crystal, space group, method, remark, E_form [eV atom⁻¹], experimental value
SiZrO4, R-3m, GGA-PBE, doubtful: it includes the strain energy of another functional's geometry, -2.38, "SiZrO4 (zircon, I41/amd): formation enthalpy -486 kcal/mol (298 K)"
rhombohedral PdAl, "R-3m, no. 166", SCAN, doubtful: it includes the strain energy of another functional's geometry, -0.85, PdAl (phase not stated): formation enthalpy -0.846 eV/atom (298 K)
TaFePb2Si2, C2/m, GGA-PBE, doubtful: it includes the strain energy of another functional's geometry, 0.40, -
cubic ZrIr4Ag, "F-43m, no. 216", GGA-PBE, doubtful: it includes the strain energy of another functional's geometry, -0.19, -
tetragonal AgIn3, "I4/mmm, no. 139", GGA-PBEsol, -, 0.05, -
hexagonal InNbSe2Te2, "P-6m2, no. 187", r²SCAN+D3(BJ), -, -0.36, -
rhombohedral ordered Ge0.25Si0.75O2, "R3m, no. 160", vdW-DF-C09, doubtful: it includes the strain energy of another functional's geometry, -2.27, -
Fe3NiAs4, Pm, GGA-PBE, -, -0.24, -
orthorhombic ordered AgTa0.5Nb0.5O3, "Amm2, no. 38", GGA-PBEsol, -, -1.87, -
tetragonal Pb2CaCl6, "I4/mmm, no. 139", r²SCAN, -, -1.68, -
LiCd5O3F5, R3m, GGA-PBEsol, -, -1.71, -
monoclinic ordered HfSe1.5Te0.5, "P2_1/m, no. 11", rSCAN, doubtful: it includes the strain energy of another functional's geometry, -1.39, -